Calculated properties

When a top In atom (originally bonded to 3 O and 3 F) carrying 3 Br (the surface has 3 F fewer) on fluorinated bixbyite In2O3(111), with 3.4 F per nm² (1.78 nm² cell) is calculated with r2SCAN+rVV10 (remark: a state may be metastable), the Bader net atomic charge (NAC) of In is 1.79 e, the summed ligand Bader charge is -1.62 e, the displacement of the In atom toward the vacuum is 0.08 angstrom, the d_min(In–surface) is 2.10 angstrom and the number of remaining In–surface bonds is 3.